Simulation summary

Compound	Theory	G (polycrystalline average) [GPa]	Young's modulus of a randomly oriented polycrystal [GPa]	Poisson coefficient ν in the isotropic approximation	Elastic stiffness coefficient c11 [GPa]	Elastic stiffness coefficient c12 [GPa]	Elastic stiffness coefficient c13 [GPa]
Y-124 (Cu₄YBa₂O₈)	PBE+D3	42.8	114	0.332	258	77.7	108